compound	space group	case	method	calculated minimum direct energy gap [eV]	measured
monoclinic zirconium trisulfide	P2₁/m	-2.25% axial strain along [001] at fixed cross-section	LDA	1.048	unstrained ZrS3 (ZrSe3 type, P21/m): smallest direct gap = 2.57 eV (single crystal, E perpendicular to b, optical absorption)